Computed values

r2SCAN run on HfZrO4 (Pc), La on Zr's site next to Sc on Hf's site, an ordered alloy, in its lowest form at each charge (remark: not checked against measurements) finished: minimum principal component of the elastic dipole tensor for q = 0 (positive = expansive) = 12.9 eV, middle principal value of the elastic dipole tensor P_ij at q = 0 (positive = expands the crystal) = 16.6 eV, maximum eigenvalue of the elastic dipole tensor P_ij for q = 0 (positive = expansive) = 22.6 eV
PBEsol run on non-polar orthorhombic (Pbcn) Hf0.5Zr0.5O2 with Sr on 6.25% of the cation sites and Ta on 12.5% of the cation sites, stress-free, one quasi-random Hf13Zr13Ta4Sr2O64 cell (remark: not checked against measurements) finished: shortest pseudocubic lattice parameter = 4.974 angstrom, intermediate pseudocubic lattice constant = 5.193 angstrom, longest cell edge in the pseudocubic setting = 5.627 angstrom
PBE0-D3(BJ) on r2SCAN+rVV10 geometries run on amorphous Hf2Si2O5N2, reaction Hf-O + HCl → Hf-Cl + H-O of one molecule with one Hf-O bond, mean over 3 typical bonds (remark: the same calculation in r2SCAN+rVV10 missed its lab check on reaction energies; a learned potential made the glass; the search is unsure in glasses with a metal; many such bonds gave no path; at some sites the attacked bond doesn't fully break; at some sites it includes a lasting rearrangement of the glass) finished: net reaction energy E_rxn (reference: molecule in vacuum and empty glass matrix, negative values favorable) = -0.03 eV
transition-state theory on r2SCAN+rVV10 run on OH-terminated α-cristobalite SiO₂(101), 4.9 single SiOH/nm², reaction O-H* + Mn(iPr-amd)2 → O-Mn(iPr-amd)* + HiPr-amd (first ligand exchange; iPr-amd = N,N'-diisopropylacetamidinato), 1.63 nm² simulation cell (remark: this method missed its lab check on barriers; a lower path may exist; a second program differs on some of this step's energies; the products lie above the transition state) finished: log10[k(100 °C)/s⁻¹], starting from the adsorbed state = 11.9, log10[k(200 °C)/s⁻¹], starting from the adsorbed state = 12.1
r2SCAN+rVV10//rev-vdW-DF2 run on dissociation step Ru(CH₂CHCHCH₂)(CO)₃(ad) → Ru(CH₂CHCHCH₂)(CO)₂(ad) + CO(ad) on Ru(0001) precovered with 7.5 × 10¹⁴ CO/cm², periodic surface cell of 1.59 square nanometres (remark: the same calculation in rev-vdW-DF2 missed its lab check on clean surfaces' barriers; the saddle has no imaginary mode on a rigid slab) finished: transition-state energy relative to the adsorbed reactant = 0.04 eV, E_TS relative to the gas-phase reactant = -3.70 eV
PBEsol ΔSCF on r2SCAN+rVV10 geometries run on a-InGaZnO₄ functionalized with OH at 6.9 groups/nm², C atom (in C6H16N2Zr; bonded to 3 H and N; one of 2 alike) of the adsorbed product of the step O-H* + O-Zr(NEtMe)3* → (O)2Zr(NEtMe)2* + HNEtMe (earlier: Zr(NEtMe)4 binds at O-H and loses NEtMe as HNEtMe), at a coverage of 0.86/nm² (remark: not checked against measurements; one small patch, and a learned potential made the glass; the surface is metastable, as it has a lower form; the product may have lower forms) finished: core-electron binding-energy shift, C 1s, relative to C bonded to 3 H and N in Zr(NEtMe)4 gas, averaged over 4 such sites = -0.67 eV
r2SCAN run on NbAl₃ (I4/mmm), D022 structure, [001] tensile loading, all other stress components relaxed to zero finished: length of the most stretched Al–Al bond at 0% tensile strain = 2.875 angstrom, length of the most stretched Al–Al bond at 1% tensile strain = 2.889 angstrom, length of the most stretched Al–Al bond at 2.5% tensile strain = 2.911 angstrom, length of the most stretched Al–Al bond at 5% tensile strain = 2.949 angstrom, length of the most stretched Al–Al bond at 7.5% tensile strain = 2.987 angstrom, length of the most stretched Al–Al bond at 10% tensile strain = 3.027 angstrom
r2SCAN+rVV10 run on t-ZrO₂ (110) slab in vacuum (P42/nmc, 6 cation layers), indices for (a, b, c) = (3.6, 3.6, 5.2) Å, 2 HCl(ads) per 26 Å² on each side (remark: not checked against measurements; the bare film is only metastable; it may have no barrier to the lower form; sensitive to the arrangement of H; only metastable) finished: IP − IP_bare (each from the bulk valence band edge and averaged over both faces) = 0.88 eV
harmonic transition-state theory on r2SCAN+rVV10//rev-vdW-DF2 run on reaction TaF₅* → TaF₄* + F* on Al-terminated Al₃Ta(110) precovered with 3.6 CH₃CH(CH₂)CH₃ per nm², periodic surface cell of 1.4 square nanometres (remark: the same calculation in rev-vdW-DF2 missed its lab check on clean surfaces' barriers; the layer rearranges into a higher form than its reference, and a lower one may exist; an adsorbed state may be short-lived; may be too fast, as any rise to the separated fragments isn't counted) finished: log10(k_1/s⁻¹), forward step, T = 200 °C = 11.6, log10(k_1/s⁻¹), forward step, T = 300 °C = 11.8, log10(k_1/s⁻¹), forward step, T = 400 °C = 12.0
CCSD(T)//ωB97X-D3(BJ) run on gas-phase dissociative electron attachment e⁻ + AsMe2(tBu) → AsMe(tBu) + CH3⁻ (remark: not checked against measurements) finished: 0 K thermochemical threshold energy = 2.70 eV
PBEsol run on RuAl (Pm-3m), adsorbed atomic O on the (110) surface, unreconstructed, with the step along [1-11], on the vicinal (5 4 -1) surface with terraces 10.9 Å wide, one O per 10.3 Å of step, with O in the terrace's middle, bonded to 2 Al of the terrace and 2 Ru of the terrace (remark: not checked against measurements; on a coarse k-mesh; may be a saddle) finished: energy above the most favorable binding site at the terrace center = 0.16 eV
rev-vdW-DF2 run on elementary step MoI₄* + Si* ⟶ MoI₃* + SiI* on Si-precovered Mo(110) at 10.7 Si per nm², periodic surface cell of 1.12 square nanometres (remark: a lower path, on which other bonds change too, may exist) finished: Mo–I distance in the transition state, breaking bond = 3.00 angstrom, I–Si distance in the transition state, forming bond = 2.94 angstrom, magnitude of the imaginary frequency at the transition state in the rigid-slab approximation = 26 cm^-1, transition-state net Bader charge of the adsorbate = -0.52 e, ZPE correction to E_a,fwd = 0.00 eV
HSE06 run on wurtzite ZnO (P63mc), Cu on Zn's site next to Na on Zn's site, in its lowest form at each charge (remark: not checked against measurements) finished: thermodynamic transition level ε(0/-1) relative to the valence band maximum at a hydrostatic volumetric strain of -1.5% = 0.695 eV, thermodynamic transition level ε(0/-1) relative to the valence band maximum at a hydrostatic volumetric strain of +1.5% = 0.695 eV, (0/-1) charge transition level above the VBM at -2% biaxial strain in the (001) plane = 0.698 eV, (0/-1) charge transition level above the VBM at +2% biaxial strain in the (001) plane = 0.697 eV, (0/-1) charge transition level above the VBM at -1% strain under uniaxial stress along [100], most favorable defect orientation = 0.688 eV, (0/-1) charge transition level above the VBM at +1% strain under uniaxial stress along [100], most favorable defect orientation = 0.683 eV
r2SCAN run on amorphous gallium-zinc oxide (2:1 Ga:Zn), O atom (bonded to 2 Ga; 2.91 Å from the defect) at an O vacancy with two H 3.4 and 5.8 Å away (charge +2; as one H on metal and a hydroxyl; the missing O was bonded to 2 Ga and 1 Zn; the metals nearest to the vacant site are Ga at 1.7 Å, Ga at 2.0 Å, Zn at 2.2 Å, Ga at 3.3 Å and Zn at 3.4 Å) (remark: not checked against measurements; a learned potential made the glass; includes a lasting rearrangement of the glass; without the cell's charged background, about 0.2 eV higher per unit of positive charge; with the core hole its sign may differ) finished: O 1s binding energy shift without final-state effects, relative to the O average in the defect-free film = -0.44 eV, ΔE_B(O 1s, initial state) with respect to the same site in the defect-free cell = -0.45 eV
r2SCAN ΔSCF on HSE06+D3(BJ) geometries run on single-layer WSe₂ with an amorphous HfO₂ overlayer, O atom (bonded to 4 Hf at 2.05 to 2.76 Å; 4.0 Å from the defect's centre; 3.9 Å into the amorphous HfO2 from the other interface) at interstitial H (charge -1; 6.6 Å into the amorphous HfO2 from the interface) in a stack (remark: atoms' shifts narrowly missed their lab check; one small model of the interface; includes a wider rearrangement of the stack) finished: change in the same atom's O 1s binding energy on introducing the defect = -0.08 eV
r2SCAN+rVV10 run on OH adsorbed on hydroxylated α-Al2O3(0001), with 5.1 terminal OH and 5.1 bridging OH per nm², coverage 0.73 per nm², reacted: OH2 (with H from the surface, on Al) (remark: not checked against measurements; other products may be lower) finished: ΔE_ads, reactive, from the gas phase (exothermic < 0) = -1.47 eV